First-principles data

Compound & Case & Functional & Remark & Total spin population on the Cl atoms [electrons] & Total spin population on the O atoms [electrons] & Total spin population on the Ta atoms [electrons] & Total spin population on the Zr atoms [electrons] \\
\hline
monoclinic ZrO$_{2}$ & $\mathrm{Ta_{Zr}}$-$\mathrm{Cl_{O}}$ complex, defect charge -1, S = 1/2, O position (3 × Zr, d$_{avg}$ = 2.09 Å), ~C1 point symmetry & r2SCAN on HSE06 geometries & this charge is never the stable one & 0.03 & 0.23 & 0.67 & 0.07 \\